DFT results

crystal & space group & case & functional & remark & result \\
\hline
Ag$_{3}$Al & P$\bar{6}$m2, hexagonal & - & PBEsol & - & Debye temperature Θ$_{D}$ from the average sound velocity 277.8 K \\
Rb2CaMgSb2 & P-4m2 & - & HSE06 & doubtful: it includes the strain energy of another functional's geometry & E$_{form}$ -0.78 eV atom⁻¹ \\
SnPbGe$_{2}$Si$_{8}$ & P1, triclinic & (010) in-plane biaxial strain of -1.2% & HSE06 & - & calculated minimum direct energy gap 1.009 eV; strain energy E$_{s}$ 3.581 meV/atom; ⟨σ$_{∥}$⟩ (tension positive) -2.114 GPa \\
RhIrCu$_{4}$ & P4/mmm, tetragonal & - & HISS & - & calculated bandgap energy 0.00 eV \\
zinc-blende GeC & F-43m & - & GFN1-xTB (tight binding) & - & atomic volume 12.4 Å3/atom \\
Ba$_{2}$Sr$_{2}$AsSe$_{2}$I & P2/m, monoclinic & - & r2SCAN & - & m$_{e}$* 0.42 mₑ \\
TiAl3-type Pd3In & I4/mmm & - & r2SCAN & without LO-TO splitting & highest-frequency Γ mode without LO–TO splitting 199 cm^-1 \\
BeZn$_{3}$Te$_{4}$ & R3m, rhombohedral & applied [1$\bar{1}$00]–[0001] shear of +2.25% & r2SCAN & - & average nearest-neighbor distance ⟨d$_{NN}$⟩ 2.565 Å; shortest bond length from Te to its first coordination sphere 2.446 Å; largest Te–ligand distance in the first coordination shell 2.644 Å \\
Y$_{2}$Ir$_{2}$In & Immm, orthorhombic & - & HISS & - & density of electronic states g(E) within roughly 0.2 eV on either side of the Fermi level 0.410 states/eV per atom \\
Li3ReO4 & I-42m & - & HSE06 & - & calculated minimum direct energy gap 2.154 eV \\
Rb$_{2}$CaCdAs$_{2}$ & P$\bar{4}$m2, tetragonal & - & HSE06 & - & calculated bandgap energy 1.25 eV \\
In$_{5}$AlN$_{6}$ & P31m, trigonal & - & revTPSS & - & calculated minimum direct energy gap 0.153 eV \\